α-cristobalite SiO2(101) with 4.9 single silanols per nm², surface O atom (bonded to Si, and to Si of the adsorbate; 0.4 Å below the adsorbate-free surface's top heavy atom) beside the adsorbed product of the step O-H* + SiMe3Cl → O-SiMe2Cl* + CH4, coverage 0.61 per nm²
functional: PBEsol ΔSCF on r2SCAN+rVV10 geometries
remark: its lab check passed, but had no case like this; the product may have lower forms
O 1s core ionization energy (relative to the vacuum level of the surface with no adsorbate, calibrated using one experimental peak): 537.94 eV
ΔBE(O 1s) vs. the substrate peak: 0.00 eV